DFT results

[rigid-ion Morse (force field)] BaCaZr2O6 (Pmm2): G_Hill = 93.43 GPa, Young's modulus (Voigt–Reuss–Hill average) = 237.0 GPa, Poisson's ratio from the Hill-averaged bulk and shear moduli = 0.268, v_L (polycrystal) = 7.510 km/s, transverse wave speed c_T in a polycrystalline solid = 4.226 km/s, θ_D from the mean sound velocity = 574.5 K
[PET-OMat-S (machine-learned potential)] β-HgS (F-43m): G_Hill = 17.30 GPa, Young's modulus (Voigt–Reuss–Hill average) = 46.21 GPa, energy relative to the P63mc (form 1) phase = -0.16 meV/atom, Poisson's ratio from the Hill-averaged bulk and shear moduli = 0.336, v_L (polycrystal) = 3.127 km/s, transverse wave speed c_T in a polycrystalline solid = 1.554 km/s [expt.: HgS (cinnabar, P3121): longitudinal speed of sound = 2.4 km/s, transverse speed of sound = 1.27 km/s]
[PET-OMat-S (machine-learned potential)] Al3PAs2 (I-4m2): G_Hill = 41.59 GPa, Young's modulus (Voigt–Reuss–Hill average) = 104.6 GPa, single-crystal elastic constant C11 = 135.4 GPa, single-crystal elastic constant C12 = 27.74 GPa, single-crystal elastic constant C13 = 52.83 GPa, single-crystal elastic constant C33 = 109.7 GPa
[PET-OMat-S (machine-learned potential)] MnIrGa2 (P4/mmm): G_Hill = 50.70 GPa, Young's modulus (Voigt–Reuss–Hill average) = 134.6 GPa, single-crystal elastic constant C11 = 248.4 GPa, single-crystal elastic constant C12 = 60.30 GPa, single-crystal elastic constant C13 = 109.1 GPa, single-crystal elastic constant C33 = 138.8 GPa